{"compound": "Ge4Te7Se", "space_group": "P3m1", "method": "MACE-MPA-0 (machine-learned potential)", "remark": "doubtful: the cell and its end members may not have kept one structure", "energy of mixing from GeTe2 and GeSe2 in the P-3m1 structure [meV/atom]": 1.184}